| compound | space group | case | functional | result |
|---|---|---|---|---|
| SrAgCuSi2 | I-4m2 | Pt_Ag center, on 1 of 5 sublattice sites | DFT (r2SCAN) | energy of substitution -1.8 eV |
| Cd3Hg3Zn2Se8 | Cmm2 | neutral Se vacancy (next to 3 Hg and 1 Zn), 32-atom cell, from the pure elements | DFT (r2SCAN) | defect formation enthalpy ΔH_f 1.8 eV |